With HSE06, corrected for spin-orbit coupling, we obtain for tellurium(IV) chloride (C2/c, monoclinic) (remark: it relaxed far from the starting structure) a calculated minimum direct energy gap of 3.91 eV. In experiments on ZnGeAs2 (I-42d), the band gap is 1.16 eV (chalcopyrite). With HSE06+D3, we obtain for chalcopyrite zinc germanium diarsenide a calculated minimum direct energy gap of 1.27 eV.